Computed values

We ran DFT-r2SCAN on a (130)-oriented surface of hafnium titanium carbide (HfTi2C) (space group Cmmm) and found that its workfunction is 4.2 eV.
We ran r2SCAN+rVV10 on KZrS2F (space group P21/m) and found that its ΔHf is -2.4 eV atom⁻¹.